Simulation summary

compound; case; functional; remark; initial-state O 1s core-level binding energy shift relative to the O average in the defect-free film [eV]; change in the atom's initial-state O 1s binding energy on introducing the defect [eV]
amorphous InGaZnO4 generated with a cooling rate of 3 K/ps; "O atom (neighbours Ga at 1.91 Å (which has 4 O), In at 2.20 Å (4 O), In at 2.22 Å (6 O), In at 2.25 Å (5 O); 2.92 Å from the defect) at an O vacancy holding two H (charge 0; as two H on metals; the missing O was bonded to 3 Ga; nearest metals Ga at 1.6 Å, Ga at 2.1 Å, Ga at 2.8 Å, Ga at 2.9 Å and Zn at 3.3 Å)"; r2SCAN; "not checked against measurements; a learned potential made the glass; includes a lasting rearrangement of the glass; with the core hole its sign may differ"; 0.41; -0.46